Computed values

Crystal & Space group & System & Functional & Remark & Room-temperature resistivity [uOhm cm] & measured \\
\hline
AlCu$_4$GaScTi & P4/mmm & - & r2SCAN meta-GGA & - & 15.2 & - \\
HfRhP & P-62m & - & r2SCAN meta-GGA & doubtful & 212.7 & - \\
AlRu$_5$ & P$\bar{6}$m2 & - & DFT (PBEsol) & - & 12.2 & - \\
Cu$_2$VZn$_3$ & P4/mmm & - & r2SCAN meta-GGA & - & 11.2 & - \\
GaP$_2$ & Pa$\bar{3}$ & - & r2SCAN meta-GGA & - & 22.0 & - \\
CN$_2$Ti$_4$ & I$\bar{4}$m2 & - & DFT (PBEsol) & - & 38.4 & - \\
A15 AuTi$_3$ & - & - & DFT (PBEsol) & - & 35.1 & - \\
HfCuNiAl & F-43m & - & DFT (PBEsol) & - & 28.9 & - \\
B$_2$LaN$_2$Pt$_2$Y & P4mm & - & r2SCAN meta-GGA & - & 35.6 & - \\
GaNbPd & P6$_3$/mmc & - & DFT (PBEsol) & - & 30.7 & - \\
NbTi2MoB4 & Amm2 & - & r2SCAN meta-GGA & - & 16.9 & - \\
CuMo & P2$_1$/m & lattice fixed to that of MoAg & DFT (PBEsol) & - & 25.6 & - \\
Rh$_3$Ru$_5$ & Amm2 & - & r2SCAN meta-GGA & - & 10.7 & - \\
GeTiZr & P4/nmm & - & r2SCAN meta-GGA & - & 50.9 & - \\
Co$_2$GeZn$_2$ & P$\bar{3}$m1 & - & r2SCAN meta-GGA & - & 16.0 & - \\
Ni5InTe & P4/mmm & - & r2SCAN meta-GGA & - & 21.2 & - \\
Ti5WSb2 & P-4m2 & - & DFT (PBEsol) & doubtful & 130.7 & - \\
AgAu$_2$Mg$_3$ & P4/mmm & - & r2SCAN meta-GGA & - & 6.2 & - \\
C54 titanium disilicide & Fddd & uniaxial ε_[001] = +2.4%, ε$_⊥$ = 0 & DFT (PBEsol) & - & 11.8 & unstrained TiSi2 (Fddd): resistivity = 16.1 μΩ cm \\
Nb2AlMo & P4/mmm & - & r2SCAN meta-GGA & - & 37.2 & - \\
HfZrB2 & Amm2 & - & DFT (PBEsol) & - & 22.7 & - \\
CaMg6Y & P4/mmm & - & r2SCAN meta-GGA & - & 16.1 & - \\
C$_2$HfNb & R$\bar{3}$m & +1% biaxial strain parallel to (11$\bar{2}$0) & r2SCAN meta-GGA & - & 24.3 & - \\
CuGaTa$_4$ & I422 & - & DFT (PBEsol) & - & 56.6 & - \\